Simulation summary

With DFT-r2SCAN, we obtain for F at an interstitial site (F_i) in molybdenum monocarbide [P-6m2] (energetically preferred site, F with 3 Mo and 6 C neighbors) a closest F-Mo contact of 1.90 Å, a closest F-C contact of 2.30 Å and a distance from F to the nearest ideal Mo lattice site of 1.68 Å.

Calculations on a C atom (in C6H8Ru; bonded to 2 H and 2 C; one of 2 alike) of reacted (benzene)(1,3-cyclohexadiene)ruthenium (split into C6H8Ru (on O and Ru) and C6H6 (with no bond to the surface)) on (2×2)-O_hcp/Ru(0001) at θ_O = 0.25 (areal coverage of 0.99 per square nanometer) with PBEsol ΔSCF on r2SCAN+rVV10 geometries (remark: its lab check passed, but had no case like this; other products may be lower) yield a C 1s binding energy (referenced to the Fermi level, calibrated to one measured line) of 284.90 eV.

With harmonic transition-state theory on RPBE//rev-vdW-DF2, we obtain for *CoCl → *Co + *Cl on the mixed Co/Si-terminated CoSi2(110) surface a log10(k1/s⁻¹), forward step, T = 200 °C of 12.5, a log10(k1/s⁻¹), forward step, T = 300 °C of 12.5, a log10(k1/s⁻¹), forward step, T = 400 °C of 12.4 and a log10 of the reverse rate coefficient in s⁻¹ per surface site at 300 °C, for unit coverages of the reacting species of 8.2.

Calculations on a bilayer of MoSiGeN4 (N-Ge-N-Mo-N-Si-N from the bottom) on WSi2N4 in AbBcBbA BaAcAaB stacking (stacking listed bottom to top, anions in uppercase, layers strained to a common in-plane lattice constant) with DFT (LDA) (remark: not checked against measurements) yield a computed band gap of 0.68 eV.

Calculations on a N dopant on an O site (N_O) in monoclinic zirconia [P21/c] (O site with Zr coordination number 3 and average bond distance 2.09 Å, supercell moment 1 μB for charge 0, 0 μB for charge -1, metastable atomic arrangement for charge -1) with DFT-HSE06 (remark: one charge is never the lowest (negative U); such values missed their lab check) yield a luminescence band width at 0 K for capture of an electron by the defect with charge 0 of 0.56 eV.

With DFT-HSE06, we obtain for a Hf atom (bonded to 5 O at 1.96 to 2.09 Å; 2.3 Å from the defect's centre; 1.1 Å into the amorphous HfO2 from the SiO2/HfO2 interface nearest the channel's upper face) at an O vacancy (charge +2; 2.7 Å into the amorphous HfO2 from the SiO2/HfO2 interface nearest the channel's upper face) in a stack of HfO2 on Si(001) with an interfacial SiO2 layer (remark: one small model of the interface) an IAO-derived net atomic charge q(Hf) in the ground state of 1.64 e.

Calculations on the tellurium recoil atom in antimony telluride (tetradymite structure, 6-fold coordinated by Sb, 140-atom supercell at 0 K, r2SCAN+rVV10 lattice constants, recoil ~3° from [10-10] and 36° from a bond direction, impact parameter 1.9 Å with the Sb atom 2.6 Å ahead) with r2SCAN molecular dynamics (remark: not checked against measurements) yield an Ed (any lasting lattice damage) of 10.4 eV.

With r2SCAN on r2SCAN+rVV10 geometries, we obtain for an O atom (bonded to H and C; donating an H bond to O) of intact adsorbed EtCOOH on bare (101) surface of anatase TiO2 (areal coverage of 0.86 per square nanometer) a ground-state Bader charge of O of -1.25 e, an O Bader charge (core-hole state, incl. hole charge) of -0.74 e and an adsorbate's uptake of Bader electrons in response to core ionisation (overstates the charge transfer) of 0.18.